MS-PBEl gives OsThSi₃(100) [I4mm] (10.5 Å film) (remark: doubtful: it includes the strain energy of another functional's geometry) a surface energy of 1.6 J/m2.
GGA-PBEsol gives Al₄RhLa₂Ge₂(100) [I4/mmm] (4.3 Å film) a surface energy of 1.4 J/m2.
HSE predicts that the (100) surface of Ag3Cu [P4/nmm] (5.7 Å film) (remark: doubtful: it includes the strain energy of another functional's geometry) has a surface energy of 1.0 J/m2.
SevenNet-l3i5 (machine-learned potential) gives SnCoMn₂(110) [F-43m] (8.4 Å film) a surface energy of 1.0 J/m2.
MEAM (force field) predicts that Ni₄CoFe₅(110) [P4/m] (7.9 Å film) has a surface energy of 2.3 J/m2.
GGA-PBEsol predicts that CrAgTe₂(10-10) [R-3m] (5.7 Å film) has a surface energy of 0.5 J/m2.
GGA-PBEsol gives CdMg₂Se₂Te(100) [Cmc2₁] (6.5 Å film) a surface energy of 0.4 J/m2.
SCAN+rVV10 gives the (110) surface of TiRhAs [F-43m] (10.3 Å film) (remark: doubtful: it includes the strain energy of another functional's geometry) a surface energy of 2.1 J/m2.
r²SCAN gives NiCoAs(010) [Pnma] (5.2 Å film) a surface energy of 1.7 J/m2.
r²SCAN gives Rh₃Ru₄(0001) [P6₃/m] (6.4 Å film) a surface energy of 2.6 J/m2.
PET-MAD-S 1.6 (machine-learned potential) predicts that Au₃Pd₃Sc(0001) [R-3] (9.3 Å film) has a surface energy of 1.2 J/m2.
HSEsol predicts that Pt₄Sr₂Si₃(100) [I-4m2] (4.1 Å film) (remark: doubtful: it includes the strain energy of another functional's geometry) has a surface energy of 1.2 J/m2.
HSE gives Ti₆C₂N(100) [P4₂/mnm] (9.9 Å film) (remark: doubtful: it includes the strain energy of another functional's geometry) a surface energy of 3.0 J/m2.
DFT-LDA gives Sn₂Sc₆N(111) [Fm-3m] (10.3 Å film) (remark: doubtful: it includes the strain energy of another functional's geometry) a surface energy of 1.3 J/m2.
r2SCAN+D3(BJ)-ATM gives Zn₂Au₃Ti(110) [P4/mmm] (10.8 Å film) a surface energy of 1.4 J/m2.
r²SCAN predicts that the (010) surface of La2PtSi2 [C2/m] (4.3 Å film) (remark: doubtful: it includes the strain energy of another functional's geometry) has a surface energy of 1.2 J/m2.